Simulation summary

Q: What does r2SCAN meta-GGA give for NbCo3S4 (P-43m) (remark: not the ground state; doubtful: the cells may be in different spin or electronic states, so their differences needn't come from the stated change)?
A: The frequency of the lowest Γ-point optical mode (negative values denote imaginary frequencies) is -625.2 cm-1.